first-order quasi-harmonic phonons in HSE06 (with r2SCAN's k-mesh correction) predicts that Cu5Sn (space group F-43m, no. 216) has a share of the positive part of the expansion at 300 K that modes with a negative Grüneisen parameter cancel, by HSE06 of 0.00 %.